formula; symmetry; theory; number of electrons in occupied 5s states per In atom; In 5s-band center vs. E_F (occupied states) [eV]; number of electrons in occupied 5p states per In atom; In 5p-band center vs. E_F (occupied states) [eV]
La5Y2In; Fmm2; DFT-r2SCAN; 1.2; -5.33; 2.2; -1.34